First-principles data

lithium and titanium co-doped GaN, rocksalt phase, at 2.08% and 4.17% of the cation sites, respectively, zero external stress, random alloy modelled by one Ga₄₅Ti₂LiN₄₈ SQS
functional: LDA
remark: not checked against measurements
lattice constant a: 4.185 Å